First-principles data

Crystal & Case & Theory & Remark & Result \\
\hline
initially bare Al(110), then modified (added Br: 6.7 per nm²) & recoil ejection of Al from the surface, kick along the outward normal to the Al atom, which has 7 Al-Al and 2 Al-Br bonds to the surface and lies 2.24 Å below the highest atom, 0.90 nm² cell at 0 K & r2SCAN & this method missed its lab check on differences between elements' cohesive energies & energy cost of removing a neutral aluminum atom with all atomic positions fixed 4.15 eV \\
4.9 nm⁻² single-silanol α-cristobalite SiO₂(101) modified by 0.6 nm⁻² HCl & recoil ejection of SiCl from the surface, kick along the outward normal to the group SiCl as a whole, which has 3 Si-O bonds to the surface and whose Si lies 3.51 Å below the highest atom, 1.63 nm² cell at 0 K & r2SCAN & not checked against measurements & neutral SiCl removal energy at frozen geometry 15.88 eV \\